Computed values

gallium selenide, isolated sheet
functional: HSE06@PBE
valence band maximum below the vacuum level: 6.26 eV

wurtzite InN (space group P63mc), (11-20) surface, 3.6 Å film
functional: DFT-PBE
valence band maximum below the vacuum level: 5.43 eV

tetragonal NiCu2Li (space group P4/mmm, No. 123), point defect Mg_Li, substitution level 1/8
functional: DFT-PBEsol
remark: doubtful: it includes the strain energy of another functional's geometry
substitution energy: -0.24 eV

tetragonal Ag2NiSn(100) slab (space group P4/nmm, No. 129), 8.3 Å thin film
functional: DFT-r2SCAN
remark: doubtful
density of states N(E) averaged over approximately EF ± 0.2 eV: 0.348 states/eV per atom

monoclinic GeSi2N4 (space group Cc, No. 9), point defect B_Si (site 2 of 2), B doping level: 25%
functional: DFT-PBEsol
cell spin magnetic moment: 1 μB
maximum atom-resolved spin moment: 0.082 μB

fct iron platinum(110) slab, 11.4 Å thin film
functional: MACE-MPA-0 (machine-learned potential)
surface energy σ: 2.05 J/m^2

monoclinic Fe2TeSO8F2 (space group C2, No. 5), neutral point defect O_i, 28 atoms/cell
functional: DFT-PBE
cell spin magnetic moment: 0.000 μB
maximum atom-resolved spin moment: 4.117 μB

rhombohedral B2NP(11-20) slab (space group R3m, No. 160), 4.3 Å thin film
functional: DFT-r2SCAN
work function φ: 5.56 eV

RuRhGa2 (space group Fm-3m), (110) surface, 6.3 Å film
functional: DFT-PBEsol
calculated band gap Eg: 0.00 eV

orthorhombic tantalum hemicarbide (space group Pbcn, No. 60)
functional: DFT-PBEsol
density of states N(E) averaged over approximately EF ± 0.4 eV: 0.362 states/eV per atom

AlB2-type TiB2 (space group P6/mmm), (11-20) surface, 6.0 Å film
functional: DFT (LDA)
density of states N(E) averaged over approximately EF ± 0.2 eV: 0.460 states/eV per atom

trigonal NiTeSe(11-20) slab (space group P3m1, No. 156), 9.3 Å thin film
functional: DFT-r2SCAN
density of states N(E) averaged over approximately EF ± 0.2 eV: 0.440 states/eV per atom

MgPtHgSi (space group P63mc), Ag substituting for Hg, 1 in 8
functional: DFT (LDA)
remark: doubtful: it includes the strain energy of another functional's geometry
substitution energy: -0.42 eV

trigonal Ta6CN2 (space group P312, No. 149), neutral point defect V_N (site 1 of 2), 27-atom supercell, referenced to the pure elements
functional: DFT-PBEsol
formation enthalpy: 4.06 eV

BaGa4Se7 (space group Pc), neutral Li interstitial, 24-atom cell, from the pure elements
functional: DFT-r2SCAN
remark: doubtful
formation enthalpy: -0.61 eV

orthorhombic Ta2AsP(100) slab (space group Imm2, No. 44), 5.0 Å thin film
functional: DFT-PBE
work function φ: 4.77 eV